We ran GGA-PBEsol on CsAcTe<sub>2</sub> [P6<sub>3</sub>/mmc] and found that its G<sub>VRH</sub> is 13.19 GPa, its Young's modulus E in the Hill approximation is 33.61 GPa, its C11 is 41.06 GPa, its C12 is 17.25 GPa and its C13 is 16.77 GPa.